Calculated properties

Crystal	Symmetry	System	Functional	Remark	Result
zinc-blende GeSi	F4̄3m	P interstitial (Pᵢ), ordered host, 1×10²⁰ defects per cm³ in charge state +1, excluding free-carrier scattering	PBEsol (partly with r²SCAN force constants) + T-matrix and Boltzmann transport	the same calculation in r2SCAN missed its lab check on dopants that give free carriers; from a small supercell, whose images affect the defect strongly; the real, disordered material conducts heat much less well; the force constants are rough	kL (T = 300 K, boundary scattering length 20 nm) 6.56 W/(m K); kL (T = 300 K, boundary scattering length 100 nm) 12.2 W/(m K); kL (T = 300 K, boundary scattering length 1000 nm) 22.9 W/(m K)
wurtzite AlN	-	substitutional P impurity at the Al site (P_Al), +2 charge state, 1 × 10²⁰ defects per cm³, excluding scattering by free carriers, isotropic average	r²SCAN + T-matrix and Boltzmann transport	this method missed its lab check on dopants that give free carriers; the defect's scattering is probably a little low	phonon thermal conductivity at 300 K with defect-induced force-constant changes but no mass difference 260 W/(m K)
α-Al₂O₃	-	substitutional P impurity at the Al site (P_Al), defect charge -2, P in a relaxed off-site position, scattering by free carriers excluded, 1e20 defects per cm³, mean over crystal directions	PBEsol (partly with r²SCAN force constants) + T-matrix and Boltzmann transport	the same calculation in r2SCAN missed its lab check on dopants that give free carriers; the defect's scattering is probably a little low	phonon thermal conductivity at 300 K with defect-induced force-constant changes but no mass difference 25.7 W/(m K)
beta-Si3N4	P63/m	As on Si's site, charge +1, no free-carrier scattering, averaged over directions	PBEsol (partly with r²SCAN force constants) + T-matrix and Boltzmann transport	the same calculation in r2SCAN missed its lab check on dopants that give free carriers; the defect's scattering is probably a little low; this method makes the pure crystal's conductivity far too high	lattice thermal conductivity at 300 K for a defect concentration of 1 × 10¹⁷ cm⁻³ 163 W/(m K); κph (T = 300 K, n_def = 1 × 10¹⁸ cm⁻³) 161 W/(m K); phononic thermal conductivity at 300 K with 1 × 10¹⁹ defects per cubic centimetre 147 W/(m K); lattice heat conductivity for 1 × 10²⁰ defects per cubic centimetre at 300 K 94.7 W/(m K); 300 K lattice thermal conductivity at a defect density of 1E21 cm-3 38.7 W/(m K)
B3 AlSb	-	substitutional B impurity at the Al site (B_Al), neutral point defects, number density 1·10²⁰ cm⁻³	PBEsol (partly with r²SCAN force constants) + T-matrix and Boltzmann transport	the same calculation in r2SCAN missed its lab check	κL (300 K, defect mass perturbation only) 39.6 W/(m K); phonon thermal conductivity at 300 K with defect-induced force-constant changes but no mass difference 28.3 W/(m K)
ZnInGaO₄	R3m	substitutional N impurity at the O site (N_O), ordered structure, O site coordinated by 3 Ga and 1 Zn, -1 charge state, electron-phonon scattering neglected, directionally averaged	PBEsol (partly with r²SCAN force constants) + T-matrix and Boltzmann transport	the same calculation in r2SCAN missed its lab check on dopants that give free carriers; the defect's scattering is probably a little low; the real, disordered material conducts heat much less well	lattice thermal conductivity at 300 K for a defect concentration of 1 × 10¹⁷ cm⁻³ 23.2 W/(m K); κph (T = 300 K, n_def = 1 × 10¹⁸ cm⁻³) 23.2 W/(m K); phononic thermal conductivity at 300 K with 1 × 10¹⁹ defects per cubic centimetre 23.1 W/(m K); lattice heat conductivity for 1 × 10²⁰ defects per cubic centimetre at 300 K 22.4 W/(m K); 300 K lattice thermal conductivity at a defect density of 1E21 cm-3 18.4 W/(m K)
wurtzite ZnO	P6₃mc	substitutional Na impurity at the Zn site (Na_Zn), -1 charge state, 1 × 10²⁰ defects per cm³, excluding scattering by free carriers, isotropic average	HSE06 (partly with r²SCAN force constants) + T-matrix and Boltzmann transport	the same calculation in r2SCAN missed its lab check on dopants that give free carriers; the defect's scattering is probably a little low	kL (T = 300 K, boundary scattering length 20 nm) 10.0 W/(m K); kL (T = 300 K, boundary scattering length 100 nm) 19.4 W/(m K); kL (T = 300 K, boundary scattering length 1000 nm) 32.5 W/(m K)
zinc-blende GaP	F-43m	F on P's site, charge +2, F relaxed off the site, no free-carrier scattering, 1e20 defects/cm³	PBEsol (partly with r²SCAN force constants) + T-matrix and Boltzmann transport	the same calculation in r2SCAN missed its lab check on dopants that give free carriers; the defect's scattering is probably a little low	kL (T = 300 K, boundary scattering length 20 nm) 5.62 W/(m K); kL (T = 300 K, boundary scattering length 100 nm) 9.94 W/(m K); kL (T = 300 K, boundary scattering length 1000 nm) 15.4 W/(m K)